DFT results

fragmentation of gaseous CoH(CO)₃⁺ to Co(CO)₃⁺ and a neutral H atom by ωB97M-V//ωB97X-D3(BJ) (remark: not checked against measurements; unsure, as CCSD(T) disagrees; the double hybrid and the other functionals disagree) → dissociation energy (T = 0 K) 1.89 eV
gas-phase dissociation Rh(acac)(C2H4)⁺ → Rh(acac) + C2H4⁺, acac: acetylacetonato by ωB97M-V//ωB97X-D3(BJ) (remark: not checked against measurements; a ground state's spin is unsure; spin-contaminated) → dissociation energy (T = 0 K) 4.96 eV
the gas-phase dissociation GaMeCl⁺ → GaCl + CH3⁺ by ωB97M-V//ωB97X-D3(BJ) (remark: not checked against measurements) → dissociation energy (T = 0 K) 3.58 eV
gas-phase fragmentation of WOI⁺ to O⁺ and neutral WI by ωB97M-V//ωB97X-D3(BJ) (remark: not checked against measurements) → dissociation energy (T = 0 K) 12.92 eV
gas-phase bond cleavage of the BiCl cation yielding Bi + Cl⁺ by ωB97M-V//ωB97X-D3(BJ) (remark: not checked against measurements) → dissociation energy (T = 0 K) 7.94 eV
the gas-phase dissociation Hf(NEtMe)4⁻ → Hf(NEtMe)3⁻ + NEtMe by ωB97M-V//ωB97X-D3(BJ) (remark: not checked against measurements; more diffuse functions might bind the anion more; the ion is at best metastable) → dissociation energy (T = 0 K) 3.37 eV
gas-phase dissociation GeH3(NEtMe)⁺ → GeH2(NEtMe)⁺ + H by ωB97M-V//ωB97X-D3(BJ) (remark: not checked against measurements) → dissociation energy (T = 0 K) 2.09 eV
fragmentation of gaseous H₂O₂⁺ to HO₂⁺ and a neutral H atom, parent molecule: hydrogen peroxide by ωB97M-V//ωB97X-D3(BJ) (remark: not checked against measurements) → dissociation energy (T = 0 K) 4.36 eV
the gas-phase dissociation CH2FBr⁻ (in loosely held pieces) → CH2Br⁻ + F by ωB97M-V//ωB97X-D3(BJ) (remark: not checked against measurements) → dissociation energy (T = 0 K) 4.44 eV
the gas-phase dissociation ZrMeCl3⁻ → ZrMeCl2 + Cl⁻ by ωB97M-V//ωB97X-D3(BJ) (remark: not checked against measurements) → dissociation energy (T = 0 K) 2.78 eV
the gas-phase dissociation Ir(NH2)3⁺ → Ir(NH2)2 + NH2⁺ by ωB97M-V//ωB97X-D3(BJ) (remark: not checked against measurements; includes a large, rough spin-orbit shift) → dissociation energy (T = 0 K) 6.77 eV
loss of neutral SiH₃ from Ir(SiH₃)(CO)₃⁻ to form Ir(CO)₃⁻ in the gas phase by ωB97M-V//ωB97X-D3(BJ) (remark: not checked against measurements) → dissociation energy (T = 0 K) 2.68 eV
gas-phase dissociation SiMeCl⁻ → SiCl + CH3⁻ by ωB97M-V//ωB97X-D3(BJ) (remark: not checked against measurements) → dissociation energy (T = 0 K) 3.87 eV
the gas-phase dissociation Sb(CF3)3⁻ → Sb(CF3)2⁻ + CF3 by ωB97M-V//ωB97X-D3(BJ) (remark: not checked against measurements) → dissociation energy (T = 0 K) 1.27 eV
gas-phase dissociation SiEtF⁻ → SiEt + F⁻ by ωB97M-V//ωB97X-D3(BJ) (remark: not checked against measurements) → dissociation energy (T = 0 K) 3.38 eV
gas-phase bond cleavage of the LaO cation yielding La + O⁺ by ωB97M-V//ωB97X-D3(BJ) (remark: not checked against measurements; includes a large, rough spin-orbit shift; an atom's spin-orbit lowering may be too small) → dissociation energy (T = 0 K) 16.39 eV
loss of neutral CO from RhBr(CO)⁻ to form RhBr⁻ in the gas phase by ωB97M-V//ωB97X-D3(BJ) (remark: not checked against measurements) → dissociation energy (T = 0 K) 2.84 eV
gas-phase fragmentation of ZrF(OH)₃⁺ to F⁺ and neutral Zr(OH)₃ by ωB97M-V//ωB97X-D3(BJ) (remark: not checked against measurements) → dissociation energy (T = 0 K) 13.33 eV
the gas-phase dissociation Zr(SH)2⁻ → Zr(SH)⁻ (rearranged) + SH by ωB97M-V//ωB97X-D3(BJ) (remark: not checked against measurements; spin-contaminated) → dissociation energy (T = 0 K) 2.94 eV
Co(SiH₃)(CO)₃⁺ → CO⁺ + Co(SiH₃)(CO)₂ (gas phase) by ωB97M-V//ωB97X-D3(BJ) (remark: not checked against measurements; the double hybrid and the other functionals disagree; a ground state's spin is unsure) → dissociation energy (T = 0 K) 8.23 eV
the gas-phase dissociation SiMe2Cl2⁺ → SiMeCl2⁺ + CH3 by ωB97M-V//ωB97X-D3(BJ) (remark: not checked against measurements) → dissociation energy (T = 0 K) 0.96 eV
fragmentation of gaseous CrOF₂⁺ to CrF₂⁺ and a neutral O atom by ωB97M-V//ωB97X-D3(BJ) (remark: not checked against measurements; unsure, as CCSD(T) disagrees) → dissociation energy (T = 0 K) 2.97 eV
gas-phase dissociation BuPO3H2⁻ → CH2CH2P(O)(OH)2⁻ (rearranged) + C2H5, parent molecule: butylphosphonic acid by ωB97M-V//ωB97X-D3(BJ) (remark: not checked against measurements; more diffuse functions might bind the anion more; the ion is at best metastable) → dissociation energy (T = 0 K) -0.08 eV
CBrI⁻(g) → CBr⁻(g) + I(g) by ωB97M-V//ωB97X-D3(BJ) (remark: not checked against measurements) → dissociation energy (T = 0 K) 2.52 eV